DFT results

At the r2SCAN+rVV10 level, an F atom (bonded to 3 Mo of the surface; one of 2 alike) of reacted F2 (split into 2 × F (on Mo)) on pristine Mo(110) (surface coverage 0.89 nm⁻²) (remark: other products may be lower) shows a d$_{min}$(F_ads–Mo_surf) of 2.12 Å, a largest F(adsorbate)–Mo(surface) bond distance of 2.30 Å and a height z (z = 0 at the top heavy atom of the adsorbate-free surface) of 1.5 Å.